H₂Si in Cmcm, No. 63
functional: r2SCAN with spin-orbit coupling
valence-band-edge spin splitting calculated with r²SCAN: 0.000 meV
r2SCAN Rashba coefficient αR at the valence band maximum: 0.00 eV Å
r²SCAN spin-splitting energy ΔE at the CBM: 0.000 meV
r²SCAN conduction-band-edge Rashba constant: 0.00 eV Å
valley splitting energy at the top of the valence band with the r2SCAN meta-GGA: 0.000 meV

double perovskite Ba₂O₆ScTa in Fm-3m, No. 225
functional: r2SCAN with spin-orbit coupling
valence-band-edge spin splitting calculated with r²SCAN: 0.000 meV
r2SCAN Rashba coefficient αR at the valence band maximum: 0.00 eV Å
spin-orbit split-off energy ΔSO of the conduction band in r2SCAN: 0.209 eV
r²SCAN spin-splitting energy ΔE at the CBM: 0.000 meV
r²SCAN conduction-band-edge Rashba constant: 0.00 eV Å